{"compound": "AlBN2", "space_group": "P3m1", "system": "-1.2% biaxial strain in the (0001) plane", "method": "DFT (PBE)", "volume [Å³ per atom]": 8.2}
{"compound": "SiSn", "space_group": "P63mc", "method": "hybrid DFT (HSE06)", "calculated band gap [eV]": 0.75}